Calculated properties

[r2SCAN] Hf6CN2 [P-31m, no. 162]: density of states N(E) averaged over approximately E_F ± 0.2 eV = 0.772 states/eV per atom
[vdW-DF3-opt2] Rh7Ag [Fm-3m], +1.2% biaxial strain in the (001) plane: density of states N(E) averaged over approximately E_F ± 0.2 eV = 1.633 states/eV per atom, strain energy = 4.201 meV/atom, mean in-plane normal stress in the tension-positive convention = 3.829 GPa
[LDA] MgHf3C [Pm-3m, no. 221]: density of states N(E) averaged over approximately E_F ± 0.2 eV = 0.453 states/eV per atom
[AM05] BaSrScRuO6 [F-43m, no. 216] (remark: not the ground state): density of states N(E) averaged over approximately E_F ± 0.2 eV = 0.373 states/eV per atom, electron spin polarization in an energy window around E_F = 27.60 %, largest single-site spin moment (m_max) = 1.443 μ_B